Relaxed structures from a DFT study of C2 adsorbed on Al/Ir-terminated IrAl(110) precovered with 15.6 Al per nm²

They can include metastable forms and reference structures, such as a clean host or a free molecule. Learned potentials proposed many of the starting structures, and made any amorphous part.

A slab (Al48C2Ir32), relaxed in rev-vdW-DF2 with the first 32 atoms held:
82
Lattice="10.4141 0 0 -3.4714 9.8185 0 0 0 22.5" pbc="T T F"
Ir 0.868 1.227 6
Al 3.471 1.227 6
Ir 6.075 1.227 6
Al 8.678 1.227 6
Al 0 3.682 6
Ir 2.603 3.682 6
Al 5.207 3.682 6
Ir 7.81 3.682 6
Ir -0.868 6.136 6
Al 1.736 6.136 6
Ir 4.339 6.136 6
Al 6.943 6.136 6
Al -1.736 8.591 6
Ir 0.868 8.591 6
Al 3.471 8.591 6
Ir 6.075 8.591 6
Al 0 0 8.126
Ir 2.603 0 8.126
Al 5.207 0 8.126
Ir 7.81 0 8.126
Ir -0.868 2.455 8.126
Al 1.736 2.455 8.126
Ir 4.339 2.455 8.126
Al 6.943 2.455 8.126
Al -1.736 4.909 8.126
Ir 0.868 4.909 8.126
Al 3.471 4.909 8.126
Ir 6.075 4.909 8.126
Ir -2.603 7.364 8.126
Al 0 7.364 8.126
Ir 2.603 7.364 8.126
Al 5.207 7.364 8.126
Ir 6.071 1.222 10.242
Ir 7.802 3.679 10.239
Ir -0.868 6.146 10.239
Ir 4.341 6.125 10.246
Ir 0.871 8.597 10.242
Ir 6.086 8.593 10.246
Ir 0.864 1.235 10.257
Al 3.462 1.234 10.279
Al 8.672 1.228 10.269
Al -0.008 3.687 10.274
Ir 2.595 3.683 10.257
Al 5.193 3.679 10.269
Al 1.733 6.143 10.269
Al 6.936 6.141 10.266
Al -1.738 8.605 10.269
Al 3.467 8.594 10.263
Al 5.169 0.027 12.345
Al 6.904 2.461 12.317
Al 8.633 4.941 12.29
Al -0.019 7.398 12.317
Al 5.16 7.397 12.304
Al 10.374 0.041 12.354
Al 1.698 2.481 12.372
Al 3.419 4.933 12.354
Ir 4.341 2.468 12.467
Ir 9.53 2.469 12.472
Ir 0.849 4.92 12.472
Ir 6.07 4.919 12.482
Ir 2.608 7.366 12.46
Ir 7.8 7.364 12.482
Ir -0.879 9.812 12.467
Ir 4.338 9.814 12.46
Al -0.464 4.01 14.505
Al 6.34 6.563 14.524
Al 8.044 1.552 14.575
Al 4.512 4.076 14.634
Al 1.218 6.627 14.575
Al 2.841 9.037 14.645
Al -2.339 9.115 14.634
Al 2.825 1.684 14.674
Al 6.992 3.906 14.725
Al -1.352 6.833 14.724
Al 5.392 1.667 14.86
Al 3.744 6.627 14.868
Al 5.413 8.989 14.868
Al 0.225 9.088 14.86
Al 0.166 1.63 15.006
Al 1.99 4.21 15.007
C 8.628 4.945 15.549
C 7.571 5.692 15.773

A slab (Al48C2Ir32), relaxed in rev-vdW-DF2 with the first 32 atoms held:
82
Lattice="10.4141 0 0 -3.4714 9.8185 0 0 0 22.5" pbc="T T F"
Ir 0.868 1.227 6
Al 3.471 1.227 6
Ir 6.075 1.227 6
Al 8.678 1.227 6
Al 0 3.682 6
Ir 2.603 3.682 6
Al 5.207 3.682 6
Ir 7.81 3.682 6
Ir -0.868 6.136 6
Al 1.736 6.136 6
Ir 4.339 6.136 6
Al 6.943 6.136 6
Al -1.736 8.591 6
Ir 0.868 8.591 6
Al 3.471 8.591 6
Ir 6.075 8.591 6
Al 0 0 8.126
Ir 2.603 0 8.126
Al 5.207 0 8.126
Ir 7.81 0 8.126
Ir -0.868 2.455 8.126
Al 1.736 2.455 8.126
Ir 4.339 2.455 8.126
Al 6.943 2.455 8.126
Al -1.736 4.909 8.126
Ir 0.868 4.909 8.126
Al 3.471 4.909 8.126
Ir 6.075 4.909 8.126
Ir -2.603 7.364 8.126
Al 0 7.364 8.126
Ir 2.603 7.364 8.126
Al 5.207 7.364 8.126
Ir 0.857 1.235 10.218
Ir 2.617 3.682 10.234
Ir 7.812 3.681 10.246
Ir 6.079 8.579 10.234
Al 3.469 1.233 10.257
Ir 6.067 1.218 10.253
Al 8.668 1.231 10.256
Al -0.007 3.691 10.256
Al 5.213 3.681 10.27
Ir -0.862 6.147 10.253
Al 1.733 6.144 10.283
Ir 4.333 6.141 10.252
Al 6.946 6.132 10.27
Al -1.742 8.592 10.257
Ir 0.876 8.585 10.263
Al 3.464 8.591 10.283
Al 10.37 0.031 12.315
Al 1.692 2.486 12.315
Al 3.457 4.91 12.336
Al 5.201 7.378 12.336
Ir 2.561 0.03 12.403
Al 5.138 0.005 12.384
Ir 7.833 0 12.421
Ir -0.867 2.455 12.421
Al 6.91 2.467 12.356
Ir 0.876 4.888 12.421
Al 8.656 4.936 12.356
Al -0.028 7.427 12.384
Ir 4.332 2.445 12.468
Ir 6.09 4.898 12.452
Ir -2.597 7.374 12.468
Ir 2.633 7.343 12.563
Al 2.896 1.574 14.534
Al 1.141 6.461 14.548
Al -2.255 9.018 14.534
Al 2.966 9.043 14.548
Al 8.081 1.652 14.621
Al 4.638 4.029 14.623
Al -0.599 4.104 14.622
Al 6.425 6.557 14.623
Al 0.23 1.679 14.818
Al 3.858 6.477 14.802
Al 5.457 1.623 14.869
Al 1.94 3.991 14.855
Al 7.197 4.116 14.899
Al -1.447 6.588 14.868
Al 5.561 9.113 14.856
Al 0.166 9.087 15.282
C 2.606 7.36 16.055
C 1.565 8.096 16.21

A slab (Al48C2Ir32), relaxed in rev-vdW-DF2 with the first 32 atoms held:
82
Lattice="10.4141 0 0 -3.4714 9.8185 0 0 0 22.5" pbc="T T F"
Ir 0.868 1.227 6
Al 3.471 1.227 6
Ir 6.075 1.227 6
Al 8.678 1.227 6
Al 0 3.682 6
Ir 2.603 3.682 6
Al 5.207 3.682 6
Ir 7.81 3.682 6
Ir -0.868 6.136 6
Al 1.736 6.136 6
Ir 4.339 6.136 6
Al 6.943 6.136 6
Al -1.736 8.591 6
Ir 0.868 8.591 6
Al 3.471 8.591 6
Ir 6.075 8.591 6
Al 0 0 8.126
Ir 2.603 0 8.126
Al 5.207 0 8.126
Ir 7.81 0 8.126
Ir -0.868 2.455 8.126
Al 1.736 2.455 8.126
Ir 4.339 2.455 8.126
Al 6.943 2.455 8.126
Al -1.736 4.909 8.126
Ir 0.868 4.909 8.126
Al 3.471 4.909 8.126
Ir 6.075 4.909 8.126
Ir -2.603 7.364 8.126
Al 0 7.364 8.126
Ir 2.603 7.364 8.126
Al 5.207 7.364 8.126
Ir 0.881 1.211 10.239
Ir 6.081 1.214 10.236
Al 0.011 3.69 10.249
Ir 2.603 3.684 10.223
Al 5.209 3.676 10.234
Ir 7.812 3.69 10.23
Ir 4.338 6.139 10.229
Al 3.459 1.208 10.265
Al 8.675 1.218 10.259
Ir -0.881 6.15 10.269
Al 1.733 6.148 10.264
Al 6.95 6.145 10.28
Al -1.736 8.589 10.311
Ir 0.857 8.593 10.266
Al 3.462 8.603 10.284
Ir 6.086 8.589 10.259
Ir -0.85 2.458 12.35
Al 6.942 2.451 12.324
Al 3.474 4.918 12.321
Al 5.118 7.408 12.278
Al 0.012 0.004 12.364
Al 5.21 0.017 12.371
Ir 4.321 2.444 12.352
Al 1.742 2.455 12.36
Al -1.715 4.904 12.378
Ir 0.914 4.908 12.421
Ir 6.076 4.867 12.411
Al -0.036 7.371 12.38
Ir 7.819 0.036 12.505
Ir 2.576 7.384 12.457
Ir -0.894 9.803 12.523
Ir 7.745 7.309 12.608
Al 6.136 6.421 14.443
Al -0.149 3.785 14.508
Al 5.002 3.81 14.509
Al 9.366 1.287 14.644
Al 7.721 3.684 14.641
Al 4.15 1.297 14.68
Al 0.972 6.214 14.716
Al 3.527 6.369 14.73
Al 6.774 1.194 14.819
Al 2.42 3.86 14.812
Al 1.594 1.27 14.898
Al -1.586 6.265 14.948
Al 2.141 8.621 14.865
Al -3.01 8.723 14.918
Al -0.445 8.713 14.928
Al 4.757 8.736 14.919
C 6.217 4.791 15.812
C 7.274 5.517 16.004

A slab (Al48Ir32), relaxed in rev-vdW-DF2 with the first 32 atoms held:
80
Lattice="10.4141 0 0 -3.4714 9.8185 0 0 0 22.5" pbc="T T F"
Ir 0.868 1.227 6
Al 3.471 1.227 6
Ir 6.075 1.227 6
Al 8.678 1.227 6
Al 0 3.682 6
Ir 2.603 3.682 6
Al 5.207 3.682 6
Ir 7.81 3.682 6
Ir -0.868 6.136 6
Al 1.736 6.136 6
Ir 4.339 6.136 6
Al 6.943 6.136 6
Al -1.736 8.591 6
Ir 0.868 8.591 6
Al 3.471 8.591 6
Ir 6.075 8.591 6
Al 0 0 8.126
Ir 2.603 0 8.126
Al 5.207 0 8.126
Ir 7.81 0 8.126
Ir -0.868 2.455 8.126
Al 1.736 2.455 8.126
Ir 4.339 2.455 8.126
Al 6.943 2.455 8.126
Al -1.736 4.909 8.126
Ir 0.868 4.909 8.126
Al 3.471 4.909 8.126
Ir 6.075 4.909 8.126
Ir -2.603 7.364 8.126
Al 0 7.364 8.126
Ir 2.603 7.364 8.126
Al 5.207 7.364 8.126
Ir 0.874 1.218 10.225
Ir 6.081 1.218 10.226
Ir 2.598 3.691 10.225
Ir 7.805 3.691 10.226
Al 3.464 1.213 10.251
Al 8.671 1.213 10.251
Al 0.008 3.696 10.25
Al 5.215 3.696 10.251
Ir -0.87 6.143 10.252
Al 1.733 6.139 10.293
Ir 4.338 6.143 10.252
Al 6.94 6.139 10.294
Al -1.733 8.588 10.292
Ir 0.87 8.584 10.251
Al 3.474 8.588 10.292
Ir 6.077 8.584 10.252
Ir -0.867 2.454 12.333
Ir 4.341 2.455 12.334
Al 0.026 0.004 12.352
Al 5.233 0.005 12.352
Al 1.737 2.455 12.351
Al 6.944 2.456 12.353
Al 3.444 4.905 12.351
Al 8.65 4.904 12.353
Al 0 7.363 12.382
Al 5.207 7.364 12.383
Ir 2.616 0.024 12.461
Ir 7.822 0.025 12.461
Ir 0.854 4.885 12.461
Ir 6.062 4.886 12.463
Ir -2.602 7.364 12.47
Ir 2.602 7.364 12.468
Al 3.898 1.198 14.549
Al 9.104 1.197 14.547
Al -0.433 3.71 14.55
Al 4.776 3.711 14.55
Al 1.32 1.144 14.806
Al 6.528 1.143 14.811
Al 2.144 3.764 14.812
Al 7.351 3.765 14.818
Al -1.903 6.22 14.833
Al 3.305 6.22 14.826
Al 1.903 8.507 14.833
Al 7.11 8.508 14.833
Al 0.706 6.094 14.863
Al 5.914 6.096 14.866
Al -0.707 8.631 14.862
Al 4.501 8.63 14.863
